When Ca8Rh [Fm-3m] is calculated with HISS, the lowest ω$_{opt}$(Γ) (< 0 if imaginary) is 61.46 1/cm. We ran GGA-PBEsol on the cesium lithium osmium oxide CsLiOsO$_{4}$ [I-4] and found that its volume is 21.0 Å³/atom. When the zirconium gallium phosphide Zr$_{6}$GaP$_{2}$ [P-62m] (under biaxial strain of +3% in the (0001) plane) is calculated with LDA, the mean density of states in a window of roughly ±0.2 eV centred on E$_{F}$ is 0.376 states/eV per atom. When Al2Se5 [C2/m] is calculated with LDA, the hole eff. mass (directional harmonic avg.) is 0.758 mₑ. We ran GGA-PBEsol on TiNiCu$_{2}$ intermetallic [F-43m] and found that its compression modulus is 175 GPa. We ran PET-MAD-S 1.6 (machine-learned potential) on Cd$_{2}$Pb$_{2}$Sb$_{3}$P [C2] and found that its volume is 33.8 Å³/atom. We ran PET-OMat-S (machine-learned potential) on the thallium sodium sulfide Tl$_{3}$NaS$_{2}$ [P-4m2] and found that its volume is 31.3 Å³/atom. We ran WC on BaTiO3 [Amm2] (+1.8% shear strain between [001] and [010]) and found that its electron band mass is 0.78 mₑ. When unstrained BaTiO3 (P4mm) is measured, the electron mass is 6.5 m_e. We ran r²SCAN on the hafnium zirconium phosphide HfZr$_{3}$P$_{4}$ [P-6m2] (20% unlike-species pairs, P-6m2 ordering) and found that its theoretical VBM–CBM gap is 0.00 eV. When BaVI4 [P2/m] is calculated with r²SCAN+D3(BJ)+SOC, the theoretical VBM–CBM gap is 1.92 eV. We ran r²SCAN-L on the silver tin bismuth telluride Ag$_{2}$SnBiTe$_{4}$ [P2/m] and found that its mean density of states in a window of roughly ±0.4 eV centred on E$_{F}$ is 0.292 states/eV per atom. When C$_{14}$H$_{12}$CoN$_{2}$O$_{10}$ [P-1] is calculated with LDA, the magnetic moment per atom is 0.08 μ_B/atom. When YTiZr$_{6}$ intermetallic [P-6m2] is calculated with MACE-MPA-0 (machine-learned potential) (remark: without LO-TO splitting), the highest-frequency Γ mode without LO–TO splitting is 129 1/cm. When the indium gallium antimonide In$_{3}$GaSb$_{4}$ [I-42m] (uniaxially strained by +2% along [110]) is calculated with GGA-PBEsol, the energy relative to the unstrained structure is 2.322 meV/atom and the uniaxial normal stress (compression negative) is 1.143 GPa. When Hf$_{2}$NbSe$_{2}$Te$_{4}$ [P3m1] is calculated with r²SCAN+rVV10, the mean density of states in a window of roughly ±0.2 eV centred on E$_{F}$ is 0.374 states/eV per atom. We ran r²SCAN on Zr5Ge [P-62m] and found that its theoretical VBM–CBM gap is 0.00 eV.